Calculated properties

DFT (PBEsol) gives chalcopyrite NaPN2 (I-42d) (-2.4% biaxial strain in the (001) plane, other dimensions held) a low-frequency dielectric constant of 8.7. DFT (PBE) predicts that InGaAl₂O₆ (Cm) (+0.5% uniaxial strain along [100]) has a largest O–ligand distance in the first coordination shell of 1.979 Å and an average lateral strain of -0.166 %.